Calculations on the initial uptake of WCl5 after the inhibitor aniline (100 Pa; a layer with a one-molecule gap in each cell wherever it stays) on pristine TiN(100) against an amorphous SiO$_{2}$ surface carrying 4.1 OH groups per nm² (precursor pressure at the surface 10 Pa) with transition-state theory on r²SCAN+rVV10 (no better than guessing on published processes) (remark: this method missed its lab check on sticking probabilities; first steps on ideal surfaces, not a film's selectivity; one patch of a glass that a learned potential made; the slab has a lower form; this approach missed its lab check on selectivity; uptake on TiN(100) is rough) yield a log10 of the uptake rate on TiN(100) over that on SiO2 (250 °C) of 0.1, a log10 of the uptake rate on TiN(100) over that on SiO2 (400 °C) of 0.7 and a log10 of the uptake rate on TiN(100) over that on SiO2 (550 °C) of 1.2.